Computed values

DFT (LDA) run on TaMoRu₂Au₂ (#38) (remark: doubtful: it includes the strain energy of another functional's geometry) finished: ΔE_mix vs. I4mm TaRuAu and I4mm MoRuAu = 13.11 meV/atom